{"formula": "SiH2Cl2 adsorbed on GaN(10-10), with one OH on each top Ga and one H on each top N", "case": "coverage 1.01 per nm², intact", "xc": "RPBE-D3//r2SCAN+rVV10", "remark": "not checked against measurements; at best metastable, as a reacted form is lower in r2SCAN+rVV10", "adsorption energy (negative if bound) [eV]": -0.52}
{"formula": "β-Si3N4(0001) with respective NH2 and NH surface densities of 6.0 and 6.0 nm⁻²", "case": "reaction N-H* + Ti(OEt)4 → N-Ti(OEt)3* + EtOH (first ligand exchange), 1.50 nm² supercell", "xc": "rev-vdW-DF2//r2SCAN+rVV10", "remark": "not checked against measurements", "adsorption energy before reaction (negative if bound) [eV]": -0.89, "reaction energy (from the separated reactants to the separated products) [eV]": 0.15, "reaction energy (from the separated reactants to the separated products, at the best site found) [eV]": 0.06, "reaction energy (from the separated reactants to the adsorbed products, before desorption) [eV]": -0.41, "desorption energy of the gaseous product [eV]": 0.56}
{"formula": "amorphous InGaZnO4", "case": "reaction In-O + HBr → In-Br + H-O of one molecule with one In-O bond, at one 2.09 Å bond picked for a low transition state, with the attacked In bonded to 5 O, and the leaving O to 1 Zn and 2 In at angles of 93° and 132° to the bond, in the product", "xc": "r2SCAN+rVV10", "remark": "a learned potential made the glass; other bonds change too; the molecule falls apart with no barrier", "distance from the attacked In to the leaving O [Å]": 3.74, "distance from the attacked In to the molecule's Br [Å]": 2.79, "distance from the molecule's Br to the transferred H [Å]": 2.38, "distance from the leaving O to the transferred H [Å]": 0.97}
{"formula": "Si-H bond oxidation by aqueous peracetic acid (Si cluster model SiH(SiH3)F-H)", "case": "stepwise oxidation mechanism, 3 additional explicit waters, etchant concentration 1 mol/L", "xc": "r2SCAN-D4/SMD//B3LYP-D4", "remark": "this method missed its lab check", "Gibbs energy of the reactant complex relative to the separated reactants (25 °C) [kJ/mol]": 22.0, "Gibbs energy of the first transition state relative to the separated reactants (Si-O forms and H transfer, 25 °C) [kJ/mol]": 29.5, "Gibbs energy of the intermediate relative to the separated reactants (adduct, 25 °C) [kJ/mol]": 29.5, "Gibbs energy of the second transition state relative to the separated reactants (H-O forms, Si-H breaks, O-O breaks and H transfer, 25 °C) [kJ/mol]": 39.1, "Gibbs energy of the product complex relative to the separated reactants (25 °C) [kJ/mol]": -416.5}